{"formula": "NiNb2S4Se2", "case": "Te_S center (next to 3 Nb) in a sheet, 1/12 substitution", "xc": "BEEF-vdW", "density of states within about 0.4 eV of the Fermi level [states/eV per atom]": 0.221}